Simulation summary

At the HSE06 hybrid DFT level, the C–Si complex (C_O–Si_Hf) in ordered Hf0.5Zr0.5O2 [Pc] (polar orthorhombic phase, Hf and Zr in alternate (001) planes, charge +1, spin 1/2, on the O site with 2 Hf and 1 Zr at a mean 2.11 Å, about C1 symmetry, nucleus: Hf with 7 O at 2.09 to 2.24 Å, 3.11 Å from the atom with the most spin) (remark: the isotropic part lacks core polarization) shows an isotropic component of the ¹⁷⁷Hf hyperfine tensor of 23.9 MHz and an axial part (A∥ − A_iso)/2 of the ¹⁷⁷Hf hyperfine tensor of 1.33 MHz.

At the r2SCAN on HSE06 geometries level, the Ti–vacancy complex (Ti_Hf–V_O) in orthorhombic HfO2 (hafnium oxide) [Pca2_1] (charge -1, spin 1/2, on the O site with 4 Hf at a mean 2.18 Å, about C1 symmetry, nucleus: Hf with 6 O at 2.04 to 2.21 Å, 3.35 Å from the atom with the most spin) (remark: hardly checked against measurements for such a metal; the electron may be partly the host's own; the isotropic part lacks core polarization) shows an isotropic component of the ¹⁷⁷Hf hyperfine tensor of 1.79 MHz and an axial part (A∥ − A_iso)/2 of the ¹⁷⁷Hf hyperfine tensor of 1.16 MHz.